DFT results

Calculations on Cl atom transfer from adsorbed AlCl3 to the Al-terminated Al3Ti(110) surface, leaving AlCl2* with RPBE//rev-vdW-DF2 yield an intrinsic activation energy of the surface step, from the adsorbed reactant of 0.25 eV and a transition-state energy referenced to the vapour-phase reactant of -0.97 eV.
Calculations on a Hf atom occupying an Al lattice site in cubic scandium trialuminide (#221) with r2SCAN yield a Hf Bader charge of 0.36 e, a magnetic moment on the Hf atom of 0.0 μ_B, an Ω_rel of 12.1 Å3, a closest Hf-Al contact of 2.87 angstrom and a closest Hf-Sc contact of 2.98 angstrom.
With rev-vdW-DF2, we obtain for a single As-for-Si substitution in the terminating Si plane of NbSi2(10-12) an As height above the topmost atoms of the clean surface of 0.14 angstrom, an As off-centering distance of 0.14 angstrom, a distance from the arsenic atom to its nearest silicon neighbor of 2.60 angstrom, a distance from the arsenic atom to its nearest niobium neighbor of 2.70 angstrom, a net Bader charge of As of -0.65 e and a maximum relaxation distance of any host atom of 0.05 angstrom.
Calculations on a Ga atom (neighbours O at 1.84, 1.93, 2.10, 2.15 and 2.26 Å; H at 1.68 Å; nearest metal Ga at 2.93 Å; 1.68 Å from the defect) at interstitial H (charge -1; as H on metal; nearest metals Ga at 1.7 Å, Ga at 2.0 Å, Ga at 2.2 Å, Ga at 2.7 Å and Ga at 2.9 Å) in amorphous Ga-Zn-O with Ga:Zn = 5:1 with r2SCAN ΔSCF (remark: not checked against measurements; a learned potential made the glass; usually not the lowest form at this charge; without the cell's charged background, about 0.2 eV higher per unit of positive charge) yield a ΔBE(Ga 2p) relative to the Ga mean in the defect-free film of -0.38 eV.
With HSE06 on r2SCAN+rVV10 geometries, we obtain for zinc blende GaN with Y on 16.7% of the cation sites (stress-free, one quasi-random Ga40Y8N48 cell) (remark: not checked against measurements) a relative energy (wurtzite phase = 0) of 53.1 meV per formula unit.
Calculations on deposition of solid Mo from gaseous MoF6 and HCOOH by MoF6 + 3 HCOOH → Mo + 3 CO2 + 6 HF, with all other species gaseous with RPBE//rev-vdW-DF2 (remark: this method missed its lab check, putting depositions too far uphill) yield a ΔE_rxn (electronic) of 0.79 eV, a free energy change of the reaction at 200 °C, 1 bar of each gas of -2.56 eV, a free energy change of the reaction at 300 °C, 1 bar of each gas of -3.21 eV and a free energy change of the reaction at 400 °C, 1 bar of each gas of -3.87 eV.
With ωB97M-V without VV10//ωB97X-D3(BJ), we obtain for gaseous GeF3 (name: trifluorogermyl radical) (remark: not checked against measurements) an orientationally averaged static electronic polarizability of 4.41 Å3.
Calculations on oxygen vacancy in amorphous mixed In–Ga oxide, metal ratio In:Ga = 2:1 (180-atom model no. 5) with r2SCAN (remark: a learned potential made the glass; not checked against measurements; corrected for the glass's own relaxation) yield a percolation barrier for migration, referenced to the deepest site, charge +2 of 1.15 eV.
Calculations on the ionizing collision of an electron with a free CF3CO molecule producing CF2CO + F⁺ + 2e (parent molecule: trifluoroacetyl radical) with CCSD(T)//ωB97X-D3(BJ) (remark: not checked against measurements) yield a thermodynamic threshold (T = 0 K) of 21.18 eV.
Calculations on a free pair of neutral germanium and molybdenum atoms (lowest-energy electronic solution found) with scalar-relativistic r2SCAN yield a HOMO energy at 0.7 Å of -5.19 eV, a HOMO energy at 0.8 Å of -5.16 eV, a HOMO energy at 0.9 Å of -4.62 eV, a HOMO energy at 1 Å of -3.97 eV, a HOMO energy at 1.1 Å of -3.41 eV and a HOMO energy at 1.2 Å of -3.95 eV.
With HSE06-D3(BJ)//r2SCAN+rVV10, we obtain for the reaction O-H* + HfCp2Me2 → O-Hf(C5H5)Me2* + CpH (HfCp2Me2 = bis(cyclopentadienyl)dimethylhafnium) on hydroxylated monoclinic ZrO2(-111), with 4.5 bridging OH per nm² (1.33 nm² cell) (remark: not checked against measurements) an energy of the adsorbed products relative to the separated reactants of -1.55 eV, a ΔE_rxn (separated reactants → separated products) of -0.82 eV, a ΔE_rxn (separated reactants → separated products, surface annealed) of -1.12 eV and a desorption energy E_des of the gas-phase product of 0.73 eV.
Calculations on an Ag substitutional in silicon (ground-state configuration in each charge state) with DD-r2SCAN (remark: the spin is unsure) yield a relaxation volume ΔV_rel of the 0 charge state of 5.1 Å3, a strain derivative of the formation energy in charge state 0 under tensile biaxial strain in the (001) plane of -40 meV/% and a ∂E_form/∂ε for [110] uniaxial loading with free lateral relaxation, tensile strain positive, charge 0 of -19 meV/%.
With r2SCAN, we obtain for cubic platinum (#225) (fully relaxed (110)[001] shear deformation) (remark: a lower, probably false magnetic state was set aside) a Pt–Pt distance for the most elongated Pt–Pt neighbor pair under 0% shear strain of 2.786 angstrom, a Pt–Pt distance for the most elongated Pt–Pt neighbor pair under 1.4% shear strain of 2.800 angstrom and a Pt–Pt distance for the most elongated Pt–Pt neighbor pair under 3.5% shear strain of 2.824 angstrom.
With RPBE + Boltzmann transport, we obtain for eta2-CuAl (remark: the same calculation in r2SCAN missed its lab check) an intrinsic (phonon) resistivity ρxx along a at 295 K of 6.62 μΩ-cm, a phonon-limited electrical resistivity along the b axis at 295 K, ρyy of 4.55 μΩ-cm, a zz component of the phonon-limited resistivity tensor at 295 K of 5.51 μΩ-cm, a ρxz at 295 K (phonon-limited) of 0.759 μΩ-cm and a phonon-limited electrical resistivity at 295 K, averaged over directions of 5.38 μΩ-cm.
With PBE0-D3(BJ), we obtain for gaseous Hf(MeCp)(OH)3 a min. d(Hf-C) (central atom–ligand) of 2.506 angstrom, a longest center-to-ligand Hf-C distance of 2.547 angstrom, a min. d(Hf-O) (central atom–ligand) of 1.934 angstrom, a longest center-to-ligand Hf-O distance of 1.963 angstrom, a q(Hf) of the central atom, IAO of 1.56 e and a QTAIM charge on the central Hf of 2.58 e.
With ωB97M-V//ωB97X-D3(BJ), we obtain for the gas-phase electron-impact dissociative ionization e + CCl2BrI → CClBrI⁺ + Cl + 2e a thermodynamic threshold (T = 0 K) of 10.64 eV.
With ωB97X-D3(BJ), we obtain for gaseous Sb(SiMe3)3⁺ (doublet, cation of: tris(trimethylsilyl)antimony) a zero point energy (ZPE) of 9.197 eV.
Calculations on the formation of InCl(OH)2(H2O) and SbH3 from HCl and In(OH)2(SbH2)(H2O) in aqueous solution (1 M undissociated species in pure water, implicit solvent only) with PBE0-D3(BJ)/SMD//B3LYP-D4 (remark: checked against only a few measurements) yield a G(products) − G(reactants) at 25 °C of -27.2 kJ mol⁻¹.
Calculations on the reaction Ru(Me-amd)2(CO)2* + H* → Ru(Me-amd)(CO)2* + HMe-amd* on Ru(0001) precovered with 5.0 H per nm² (1.59 nm² cell, HMe-amd: N,N'-dimethylacetamidine, Me-amd: N,N'-dimethylacetamidinate) with optB88-vdW//rev-vdW-DF2 (remark: the same calculation in rev-vdW-DF2 missed its lab check on clean surfaces' barriers; the saddle has no imaginary mode on a rigid slab; the search may have missed a lower arrangement of the layer; the barrier may be too low, as DFT didn't follow the whole path; DFT didn't follow the whole path) yield an Ea relative to separately adsorbed reactants of 0.68 eV.
With rev-vdW-DF2, we obtain for a vacancy of W beside an adatom of H in free-standing monolayer 2H-WS2 (remark: a lower bound, as the guest's own compounds aren't counted; not checked against measurements) a ΔEf, neutral charge state, W-rich, H supplied by H2 gas of 6.11 eV and a ΔEf, neutral charge state, S-rich, H supplied by H2 gas of 3.62 eV.
Calculations on a defect pair of a N atom occupying an O lattice site and a vacant O site in monoclinic IGZO (#10) (ordered Ga and Zn rows, Q = -1, sites and coordination: O (2 × Ga at 1.88–2.15 Å + 2 × Zn at 1.97 Å) and O (2 × Ga at 1.90 Å + 2 × Zn at 1.99–2.34 Å)) with r2SCAN (remark: such values missed their lab check, which had only other elements) yield a Zn 2p XPS binding energy shift from the pristine host (initial-state approximation, one atom 1.5 Å away from the defect center) of 0.14 eV, a Ga 2p XPS binding energy shift from the pristine host (initial-state approximation, one atom 1.7 Å away from the defect center) of -0.57 eV, a Ga 2p XPS binding energy shift from the pristine host (initial-state approximation, one atom 2.5 Å away from the defect center) of -0.31 eV, a Zn 2p XPS binding energy shift from the pristine host (initial-state approximation, one atom 2.6 Å away from the defect center) of 0.42 eV, a Ga 2p XPS binding energy shift from the pristine host (initial-state approximation, one atom 2.8 Å away from the defect center) of -0.52 eV and a Zn 2p XPS binding energy shift from the pristine host (initial-state approximation, one atom 2.8 Å away from the defect center) of -0.38 eV.
With PBE0-D3(BJ)//ωB97X-D3(BJ), we obtain for gaseous RuOBr (name: bromooxoruthenium) (remark: not checked against measurements; an electronic state is unsure) a VDE (anion) of 3.04 eV.
With rev-vdW-DF2, we obtain for SiN adsorbed on Al-terminated γ-TiAl(110) (remark: this method missed its lab check) a formation energy taking NH3(g), SiH4(g) and H2(g) as reference states of -1.39 eV.
Calculations on dichlorobis(cyclopentadienyl)hafnium adsorbed on a full inhibitor layer of butanethiol (bound by BuSH → C4H9* + S* + ½ H2; 2.7 per nm²), less one molecule per cell, on bare W(110) (1.48 nm² cell) with rev-vdW-DF2//r2SCAN+rVV10 (remark: not checked against measurements; the inhibitors move aside, over an unknown barrier) yield a molecular ΔE_ads (negative for binding) of -0.85 eV.
Calculations on an atomic P adlayer on Si-terminated hexagonal MoSi2(10-11) (1.07 nm² surface supercell) with RPBE//rev-vdW-DF2 (remark: not checked against measurements; at best metastable in rev-vdW-DF2) yield a mean formation energy per adsorbate at 16.9 per nm², against PH3(g) and H2(g) of 0.11 eV.
With PBEsol, we obtain for atomic site-swapping disorder in cubic nickel monoaluminide (#221) (S_LRO = 0.51, versus 1 for the ordered crystal and 0 for random site occupancy) (remark: a cell changed shape, which a film might not allow) an RMS atomic displacement from lattice sites of 0.37 angstrom and a largest principal strain against the perfect crystal at equal volume (in any cell, uncertain by up to 2 points) of 7.9 %.
Calculations on the reaction Si-Si + HF → Si-F + H-Si of one molecule with one Si-Si bond in glassy SiO_x at x = 1.5 (Si44O66 structural model) (for a typical Si–Si bond of 2.32 Å, with 3 O and 1 Si neighbors on the attacked atom and 2 O and 2 Si on the leaving atom, whose other bonds make angles of 97°, 109° and 130° with this bond) with PBE0-D3(BJ) on r2SCAN+rVV10 geometries (remark: barely checked against measurements; the glass is a bond-switching model; other bonds change too; probably about 0.2 eV too low, to judge by coupled cluster on molecules; the highest of 2 saddles; leaves out any barrier to the bond's final parting; a higher saddle may lie on the way) yield a transition-state energy relative to the gas-phase molecule and pristine glass of 1.53 eV and a reaction barrier measured from the molecule's most stable state beside the bond of 1.52 eV.
Calculations on a kink in the {100}-microfaceted close-packed step (A step) on the (111) surface of cubic rhodium (#225) (Rh atom with coordination number 6 (cutoff 3.20 Å) on the unreconstructed (9 7 13) vicinal surface, kink spacing 6.7 Å, terrace width 8.9 Å) with PBEsol yield an outward relaxation perpendicular to the vicinal surface relative to the bulk-terminated position of -0.15 angstrom, a mean bond-length relaxation (d − d_bulk)/d_bulk of -2.8 % and an occupied d-band center relative to the Fermi level of -2.22 eV.
With r2SCAN+rVV10, we obtain for the perovskite polymorph of SrHfO3 (pseudomorphic (111) layer, equibiaxial strain +2%, crystal symmetry P21/c, pseudocubic axis convention a ≤ b ≤ c) (remark: this method missed its lab check; r2SCAN+rVV10 missed a lab check of how strain shifts anatase's soft mode) a soft-mode frequency along the a axis of 123 1/cm, a soft-mode frequency along the b axis of 123 1/cm, a soft phonon frequency for polarization along c of 119 1/cm, a fraction of the a-axis ionic permittivity due to the soft mode of 0.11, a b-axis soft-mode contribution normalized to the b-axis ionic dielectric constant of 0.11 and a relative weight of the soft mode in the phonon part of the permittivity (E ∥ c) of 0.25.
Calculations on a B atom occupying a Si lattice site in sinoite (disilicon dinitride oxide) (ground-state configuration in each charge state) with HSE06 (remark: not checked against measurements) yield an E_f(strained) − E_f(unstrained) for q = -1 at EF = E_VBM, hydrostatic ΔV/V0 = -1.5% of -85 meV, an E_f(strained) − E_f(unstrained) for q = -1 at EF = E_VBM, hydrostatic ΔV/V0 = +1.5% of 102 meV, an E_form(ε_biax = -2%) − E_form(ε_biax = 0), (001) plane, q = -1, EF = EV of -137 meV, an E_form(ε_biax = +2%) − E_form(ε_biax = 0), (001) plane, q = -1, EF = EV of 260 meV, a formation energy relative to the unstrained crystal at -1% strain under [100] uniaxial stress, charge -1, Fermi energy at the valence band edge of -26 meV and a formation energy relative to the unstrained crystal at +1% strain under [100] uniaxial stress, charge -1, Fermi energy at the valence band edge of 27 meV.
Calculations on Bi adatom on porous free-standing graphene lacking one six-atom ring, the 6 dangling-bond edge atoms each capped by one H with rev-vdW-DF2 on r2SCAN+rVV10 geometries (remark: the same calculation in r2SCAN+rVV10 missed its lab check) yield an adsorption energy at the most stable site, relative to the isolated atom (positive = bound) of 0.26 eV, a penetration transition-state energy vs. free atom of 1.32 eV, an energy at the global minimum site vs. adatom on the pristine sheet of -0.07 eV and an energy at the top of the pass-through path measured from the adatom state on the pristine monolayer of 1.50 eV.
With scalar-relativistic r2SCAN, we obtain for a free pair of neutral helium and zirconium atoms (lowest electronic state found, relative to the separated-atom limit) (remark: not checked against measurements; r2SCAN's free Zr atom has a configuration that isn't the lowest in CCSD(T)) an E_int at R = 0.6 Å of 123.8 eV, an E_int at R = 0.7 Å of 75.85 eV, an E_int at R = 0.8 Å of 48.55 eV, an E_int at R = 0.9 Å of 31.94 eV, an E_int at R = 1 Å of 21.25 eV and an E_int at R = 1.1 Å of 14.07 eV.